Computed values

compound  case  method  remark  log₁₀ of the rate of crossing the barrier from the gas, per free site, in s⁻¹, at p = 1 Torr and T = 400 °C  log₁₀ of the rate of crossing the barrier from the gas, per free site, in s⁻¹, at p = 1 Torr and T = 600 °C  log₁₀ of the rate of crossing the barrier from the gas, per free site, in s⁻¹, at p = 1 Torr and T = 800 °C  log₁₀ of the rate of crossing the barrier from the gas, per free site, in s⁻¹, at p = 1 Torr and T = 1000 °C  log10[k(400 °C)/s⁻¹], starting from the adsorbed state  log10[k(600 °C)/s⁻¹], starting from the adsorbed state
Si(001)-(2×1)-Cl surface with the in-plane lattice strained −3.0% from its unstrained value  reaction SiCl2(g) + Cl* → SiCl3* (insertion in a surface bond) at a surface Si atom, 2.22 nm² slab cell  transition-state theory on rev-vdW-DF2//r²SCAN+rVV10  not checked against measurements  -1.1  -0.6  -0.2  0.1  7.9  8.7